Computed values

DFT (r2SCAN) predicts that a (100)-oriented Ga3AsSb2 surface (space group I-4m2) (d_slab = 6.3 Å) has a nearest-neighbor distance averaged over all atoms of 2.557 Å, a vertical distance between the film's topmost and bottommost nuclei of 4.864 Å and a minimum nearest-neighbour distance of 2.449 Å. DFT (PBEsol) gives a (100)-oriented monoclinic yttrium(III) oxide surface (space group C2/m) (d_slab = 4.5 Å) a nearest-neighbor distance averaged over all atoms of 2.178 Å, a vertical distance between the film's topmost and bottommost nuclei of 3.618 Å and a minimum nearest-neighbour distance of 2.144 Å. DFT (PBE) gives a thin film exposing the (001) face of LaTe (lanthanum monotelluride) (~10 Å thick, outermost La replaced by Ce) a nearest-neighbor distance averaged over all atoms of 3.144 Å, a height difference Δz between the highest and lowest atoms of 6.779 Å and a separation between a replacement atom and the closest atom in the rest of the thin film of 3.034 Å. DFT (r2SCAN) gives the (11-20) surface of CuPt-ordered InGaAs2 (space group R3m) (12.5 Å film) a nearest-neighbor distance averaged over all atoms of 2.490 Å, a vertical distance between the film's topmost and bottommost nuclei of 11.25 Å and a minimum nearest-neighbour distance of 2.429 Å.